InGaZnO₄ (amorphous, quench rate = 3 K/ps), O atom (bonded to 1 In, 1 Ga and 2 Zn; 3.36 Å from the defect) at interstitial H (charge +1; as a hydroxyl; nearest metals Ga at 2.3 Å, Ga at 2.7 Å, In at 2.8 Å, Zn at 2.9 Å and In at 3.0 Å) by HSE06 on r2SCAN geometries (remark: such values missed their lab check; a learned potential made the glass; includes a lasting rearrangement of the glass) → ¹⁷O C_Q -2.73 MHz
free-standing HfO₂ slab (parent phase: antipolar orthorhombic Pbca, orientation: (001), cation layers: 6), indexed with a = 10.0 Å, b = 5.2 Å, c = 5.0 Å, coverage of 2 H₂O per 52 Å² on each surface by r2SCAN+rVV10 (remark: not checked against measurements) → surface stress σs parallel to the 5.21 Å side of the cell (+ tensile, − compressive) 0.03 N/m, τ⊥ (surface stress normal to the 5.21 Å cell edge, tension positive) 0.97 N/m, unsigned shear surface stress along the cell's 5.21 Å side 0.01 N/m